Within DFT-PBE, Al2In2As2SbP in Pm, No. 6 (+2% biaxial strain in the (100) plane) is found to have a longest distance from P to its first shell of neighbours of 2.650 Å and a strain normal to the (100) plane of -2.026 %. Within PBE+D3, sinoite (Si2N2O) (+1% biaxial strain in the (100) plane) is found to have a hole mass (harmonic mean over directions) of 2.277 m_e. Within PET-OMat-S (machine-learned potential), NaSi2 in P4_132, No. 213 is found to have a volume of 22 Å³ per atom. Within HSE06@PBE, TaGaBa2O6 in P4/mmm, No. 123 is found to have a calculated smallest direct gap of 3.538 eV. Ba2InNbO6 in P4/mmm was studied in HSE06@PBE, where its calculated band gap equals 2.0 eV. Within DFT-PBEsol, GaSb (+0.8% uniaxial strain along [001]) is found to have a volume of 29 Å³ per atom. ZrSiC2 in Cm, No. 8 (-1% uniaxial strain along [001]) was studied in DFT-PBE, where its longest distance from Si to its first shell of neighbours equals 2.025 Å and its mean transverse strain equals 0.182 %. Within DFT-PBE, FeCo2Te4 in C2/m (at 2.5 GPa) is found to have a magnetic moment of 0.2 μB per atom.